Calculated properties

PBE predicts that Hf<sub>3</sub>N<sub>8</sub>Nb<sub>5</sub> [#42] (biaxial ε<sub>∥</sub> = -3%, (001) plane) (remark: doubtful: the average over energy may be far from the value at the Fermi level itself, and can even change the other way) has a density of states within about 0.4 eV of the Fermi level of 0.324 states/eV per atom.
PBE predicts that C<sub>8</sub>Co<sub>3</sub>Mn<sub>3</sub> [#166] has a density of states within about 0.4 eV of the Fermi level of 0.770 states/eV per atom.
r²SCAN predicts that CoMnPd [#107] has a density of states within about 0.4 eV of the Fermi level of 0.801 states/eV per atom and a largest spin moment on one atom of 3.465 μB.
PBE predicts that ordered Ta<sub>0.5</sub>Nb<sub>0.5</sub>Mo<sub>2</sub>P<sub>3</sub> [#8] (biaxial ε<sub>∥</sub> = -4.5%, (100) plane) (remark: doubtful: the average over energy may be far from the value at the Fermi level itself, and can even change the other way) has a density of states within about 0.4 eV of the Fermi level of 0.439 states/eV per atom.
r²SCAN predicts that NbO<sub>8</sub>TiW<sub>2</sub> [#10] (biaxial ε<sub>∥</sub> = +3%, (010) plane) has a density of states within about 0.4 eV of the Fermi level of 0.453 states/eV per atom.
revTPSS gives ordered W<sub>0.5</sub>Mo<sub>0.5</sub>GeSi [#8] (biaxial ε<sub>∥</sub> = -2%, (010) plane) a density of states within about 0.4 eV of the Fermi level of 0.171 states/eV per atom.
r²SCAN predicts that Nb<sub>4</sub>Ru<sub>8</sub>TaTi<sub>3</sub> [#99] has a density of states within about 0.4 eV of the Fermi level of 0.719 states/eV per atom.
PBEsol predicts that S<sub>10</sub>SbTa<sub>3</sub> [#99] has a density of states within about 0.4 eV of the Fermi level of 0.281 states/eV per atom.
LDA predicts that TaSn3Se8 [P2/m] (+1% biaxial strain in the (010) plane) has a density of states within about 0.4 eV of the Fermi level of 0.237 states/eV per atom.
optB88-vdW predicts that B<sub>5</sub>InP<sub>6</sub> [#38] has a density of states within about 0.4 eV of the Fermi level of 0.097 states/eV per atom.
PBEsol gives GaGe<sub>11</sub> [#8] (remark: doubtful) a density of states within about 0.4 eV of the Fermi level of 0.383 states/eV per atom.
LDA gives GeO<sub>5</sub>W [#51] (uniaxial [100] strain of +0.5%) (remark: doubtful) a density of states within about 0.4 eV of the Fermi level of 0.170 states/eV per atom.
r²SCAN predicts that Ca<sub>2</sub>Cu<sub>3</sub>O<sub>6</sub>Sr [#65] has a density of states within about 0.4 eV of the Fermi level of 0.177 states/eV per atom.
PBE+D3(BJ) gives TiSSe [P-6m2] (on the lattice of MoSSe) a density of states within about 0.4 eV of the Fermi level of 0.502 states/eV per atom.
r²SCAN predicts that ordered Zr<sub>0.5</sub>Hf<sub>0.5</sub>GeS<sub>4</sub> [#71] has a density of states within about 0.4 eV of the Fermi level of 0.155 states/eV per atom.
rVV10 gives MoPtS<sub>4</sub> [#164] a density of states within about 0.4 eV of the Fermi level of 0.352 states/eV per atom.
PBE predicts that CCrNTi [#47] (biaxial ε<sub>∥</sub> = +1.2%, (001) plane) has a density of states within about 0.4 eV of the Fermi level of 0.212 states/eV per atom, a largest spin moment on one atom of 2.291 μB, an energy relative to the unstrained cell of 4.742 meV/atom and a mean in-plane stress, positive in tension of 6.722 GPa.
PBEsol gives ordered Hf<sub>0.25</sub>Zr<sub>0.25</sub>Ti<sub>0.5</sub>W<sub>2</sub> [#156] a density of states within about 0.4 eV of the Fermi level of 0.585 states/eV per atom.
r2SCAN+D3(BJ) gives ordered TiSnS<sub>2.5</sub>Se<sub>1.5</sub> [#6] (uniaxial [100] strain of -2.4%) (remark: doubtful: the average over energy may be far from the value at the Fermi level itself, and can even change the other way) a density of states within about 0.4 eV of the Fermi level of 0.200 states/eV per atom.
rev-vdW-DF2 gives Mo<sub>4</sub>N<sub>6</sub>WZr [#156] (under 4 GPa) a density of states within about 0.4 eV of the Fermi level of 0.409 states/eV per atom.
PBE predicts that Ir<sub>3</sub>RuSi<sub>8</sub> [#65] has a density of states within about 0.4 eV of the Fermi level of 0.430 states/eV per atom.
r2SCAN+rVV10 gives O<sub>8</sub>Ru<sub>3</sub>W [#10] (biaxial ε<sub>∥</sub> = +1.5%, (001) plane) (remark: doubtful: the average over energy may be far from the value at the Fermi level itself, and can even change the other way) a density of states within about 0.4 eV of the Fermi level of 0.532 states/eV per atom.
PBE predicts that O<sub>10</sub>TaTi<sub>5</sub> [#38] has a density of states within about 0.4 eV of the Fermi level of 0.464 states/eV per atom.
PBEsol gives Ag<sub>2</sub>F<sub>4</sub>Mn [#69] (remark: doubtful) a density of states within about 0.4 eV of the Fermi level of 0.172 states/eV per atom.